First-principles data

rVV10 gives hexagonal Sn4C2TeSe (P-6m2) a DOS within ~0.2 eV of EF of 0.434 states/eV per atom. LDA (VWN) predicts that A15 V3Si (+1.5% [111] uniaxial strain) has a DOS within ~0.2 eV of EF of 1.525 states/eV per atom. DFT (PBEsol) predicts that tetragonal Ta2WGe2 (P4/mbm) (under biaxial strain of +3% in the (001) plane) has a DOS within ~0.2 eV of EF of 0.603 states/eV per atom, a strain energy per atom of 26.10 meV/atom and an average in-plane normal stress (+ tensile, − compressive) of 8.071 GPa. DFT-LDA gives tetragonal Hf5Te4 (I4/m) (sheared by +1.5% between the [001] and [100] axes) a DOS within ~0.2 eV of EF of 0.559 states/eV per atom. hybrid DFT (HSE06) predicts that tetragonal Pd6SbTe2 (I4mm) (P = 2.5 GPa) has a DOS within ~0.2 eV of EF of 0.334 states/eV per atom. DFT (PBEsol) predicts that orthorhombic NaEuAg2Cu2Ge4 (C222) has a DOS within ~0.2 eV of EF of 0.657 states/eV per atom and a maximum site-projected spin moment of 6.697 μB. DFT (PBEsol) gives tetragonal Sc3CoPt2 (P4/mmm) (under biaxial strain of +0.75% in the (001) plane) a DOS within ~0.2 eV of EF of 0.610 states/eV per atom, a MAE (positive for easy axis) of 0.022 meV/atom, a uniaxial magnetocrystalline anisotropy constant Ku (positive for easy axis) of 0.217 MJ/m³, a μ_orb of the most magnetic element of 0.041 μB, a strain energy per atom of 0.921 meV/atom and an average in-plane normal stress (+ tensile, − compressive) of 1.399 GPa. GAM predicts that La2V2C3 (C2/m) has a DOS within ~0.2 eV of EF of 0.668 states/eV per atom.